## non-crystalline Al₀.₉₄Zr₀.₀₆O₁.₂₇N₀.₁₇₃
r2SCAN+rVV10 results
remark: a learned potential made the glass; this method failed its lab check; its conductivities tend to be low
thermal conductivity (Allen-Feldman, 600 K): 1.79 W/m-K